DFT results

crystal & space group & system & theory & remark & result \\
\hline
Mo3 N4 W1 & P2/m & +2.4% (010) biaxial strain, out-of-plane dimension fixed & DFT-PBEsol & - & density of states within about 0.2 eV of the Fermi level 0.495 states/eV per atom; energy relative to the unstrained cell 32.33 meV/atom; mean in-plane stress, positive in tension 20.64 GPa \\
Ge1 Hg4 S6 & Cc & +1.5% (001) biaxial strain, out-of-plane dimension fixed & HSE06@PBE & - & theoretical smallest direct gap 1.112 eV \\
Co3 Ni1 Si8 & Cmmm & - & DFT-PBE & - & density of states within about 0.4 eV of the Fermi level 0.270 states/eV per atom \\
Cd4 Se1 Te3 & C2/m & - & PET-OMAD-S (machine-learned potential) & - & volume 26 Å³/atom \\
C2 N2 Ta1 W3 & Pmm2 & ε_biax = -1% in the (001) plane & DFT-PBEsol & - & lattice constant a 2.877 Å; lattice constant b 5.606 Å; lattice constant c 5.052 Å; density 15.99 g/cm³; mean distance to the nearest neighbour 2.173 Å; shortest distance from N to its first shell of neighbours 2.169 Å \\
Cu2 Ga1 O4 Sc1 & P-3m1 & - & SevenNet-0+D3(BJ) (machine-learned potential) & - & volume 12 Å³/atom \\
As1 Te1 & Fm-3m & ε_biax = -0.5% in the (111) plane & DFT-r2SCAN & doubtful & density of states within about 0.2 eV of the Fermi level 0.493 states/eV per atom; mean Fermi velocity 15.35 10⁵ m/s \\
Ga3 N6 Sc2 Y1 & C2 & - & DFT-PBEsol & - & mean distance from the Ga site to its 6 nearest neighbours 2.189 Å \\